Calculated properties

1. CaMgLa4Zn6 in I4/mmm: HSE03 volume 25.5 Å³ per atom
2. antiperovskite La3PbC: MS-B86bl density of states within about 0.4 eV of the Fermi level 0.544 states/eV per atom